formula & case & method & result \\
\hline
chlorinated α-Al$_{2}$O$_{3}$(0001) (terminal Cl: 5.1 per nm², bridging OH: 5.1 per nm²) & reaction O-H* + SiH(NMe2)3 → O-SiH(NMe2)2* + HNMe2 (first ligand exchange), in-plane supercell area 1.37 nm² & r2SCAN+rVV10 & length of the new Si-O bond in the product 1.68 Å \\
α-cristobalite SiO$_{2}$(101) surface with 4.9 single silanol groups/nm² & reaction O-SiH(NMe2)2* + OH → O-SiH(NMe2)(OH)* + NMe2 (ligand's substitution by a radical; following O-H* + SiH(NMe2)3 → O-SiH(NMe2)2* + HNMe2; the grafted Si is bonded to one O of the surface), A$_{cell}$ = 1.63 nm² & r2SCAN+rVV10 & length of the new Si-O bond in the product 1.64 Å \\
(111) surface of silicon with every outermost atom terminated by a single hydrogen atom & etch step (*Si)3Si(CH3) + H2O(g) → (*Si)2Si(CH3)(OH) + *SiH (H2O breaking the Si-Si back bond), A$_{cell}$ = 1.15 nm² & r2SCAN+rVV10 & length of the new Si-O bond in the product 1.68 Å; length of the new Si-H bond in the product 1.49 Å \\